Simulation summary

YCuIn (P-62m) by GGA-PBE -> formation energy -0.44 eV/atom
chalcopyrite InGaP2 (I-42d) by r²SCAN -> volume 22.8 Å³/atom
Lu2IrPt (Fm-3m) by GGA-PBE -> bulk modulus 134 GPa
CsTlHfO3 (Cmcm), gap: HSE06, wavelength: 589, thickness: 500 by r2SCAN with independent particles and HSE06's gap, at 589 nm -> refractive index at 589 nm, if that lies below the direct gap 1.99, birefringence at 589 nm, if that lies below the direct gap 0.022
Cs2KYF6 (Fm-3m) by GGA-PBE -> formation energy -3.34 eV/atom
ZnS2O7 (P21/c), start: r²SCAN by GW (G0W0@r2SCAN) -> calculated band gap 8.78 eV
spinel Co2SiO4 by r2SCAN+U+rVV10 -> net magnetic moment 0.86 μB/atom
Na8SnO6 (R-3) by r2SCAN+rVV10 -> volume 12.5 Å³/atom
W4CrGaB2 (I4/mcm) by r²SCAN -> shear modulus 159 GPa, Young's modulus 403 GPa
CuRhTeSe3 (P-1) by r²SCAN -> net magnetic moment 0.00 μB/atom
ReMnAl2 (P4mm) by r²SCAN -> net magnetic moment 0.00 μB/atom
NaCuZnTe2 (R3m) by r²SCAN -> calculated band gap 0.53 eV